Simulation summary

Crystal & System & Method & Remark & Electron affinity [eV] \\
\hline
ordered PbSi$_2$As$_{1.5}$P$_{1.5}$ & sheet & HSE06@PBE & doubtful & 4.2 \\
MoSSe & sheet & r²SCAN & - & 4.2 \\
hafnium diselenide (HfSe$_2$) & sheet & GGA-PBE & - & 5.6 \\
indium monoselenide (InSe) & sheet, in-plane ε$_{xx}$ = ε$_{yy}$ = +1% & r2SCAN+D4 & - & 4.3 \\
ordered W$_{0.5}$Mo$_{0.5}$S$_2$ & sheet, in-plane ε$_{xx}$ = ε$_{yy}$ = +4% & GGA-PBEsol & - & 4.7 \\
BiSb3SeTe5 & sheet & DFT-LDA & doubtful & 4.5 \\
ordered AlSe$_{0.5}$S$_{0.5}$ & sheet & r²SCAN & - & 3.9 \\
CdSb$_2$SnS$_6$ & sheet & HSE & - & 4.5 \\
PtSSe & sheet & GGA-PBE & doubtful & 4.8 \\
ScSbI$_6$ & sheet & HSE & - & 3.4 \\
GeCrTe$_3$ & sheet & rSCAN & - & 4.6 \\
InSbS$_3$ & sheet & AM05 & - & 4.5 \\
ordered In$_{0.5}$Ga$_{0.5}$Te & sheet & r2SCAN+rVV10 & doubtful & 3.9 \\
Hf$_2$N$_2$FBr & sheet & GGA-PBEsol & doubtful & 3.9 \\
HfSSe & sheet, in-plane ε$_{xx}$ = ε$_{yy}$ = +0.8% & HSE06@PBE & - & 4.6 \\
copper iodide (CuI) & sheet & SCAN & - & 2.5 \\
indium monotelluride (InTe) & sheet, in the InSe lattice & PBE0@PBE & - & 3.2 \\
AgP$_2$BiSe$_6$ & sheet, in-plane ε$_{xx}$ = ε$_{yy}$ = +3% & GGA-PBE & - & 4.4 \\
GaIn$_5$Te$_2$Se$_4$ & sheet & revPBE & doubtful & 4.0 \\
PtSn$_2$ZrSe$_8$ & sheet, in-plane ε$_{xx}$ = ε$_{yy}$ = +1.5% & GGA-PBEsol & - & 5.6 \\
tin monoselenide (SnSe) & sheet & GGA-PBEsol & - & 3.5 \\
GeSe & sheet & optB88-vdW & doubtful: it relaxed to a cell whose proportions differ from the given one's by over 8% & 3.7 \\
W$_2$MoSe$_6$ & sheet & GGA-PBEsol & - & 3.6 \\
CdP2SnS6 & sheet & HSE & - & 3.5 \\
lithium tetraiodoaluminate (LiAlI$_4$) & sheet & GGA-PBE & - & 4.2 \\
PbS & sheet, on the lattice of SnS & HSE06@PBE & - & 2.8 \\
SnZr2S6 & sheet & HSE06@PBE & - & 5.6 \\
WSeTe & sheet & DFT-LDA & doubtful & 4.1 \\
PbO & sheet, +3% uniaxial strain in its plane, at right angles to a shortest lattice vector & HSE & - & 1.8 \\
ordered Sb$_2$Se$_{1.5}$Te$_{1.25}$S$_{0.25}$ & sheet, in-plane ε$_{xx}$ = ε$_{yy}$ = +2% & HSE06@PBE & doubtful & 3.9 \\
InGaS2 & sheet, on the lattice of InGaSe2 & GGA-PBE & - & 5.1 \\
ordered Sn$_{0.5}$Ge$_{0.5}$O & sheet & r²SCAN & doubtful & 3.6 \\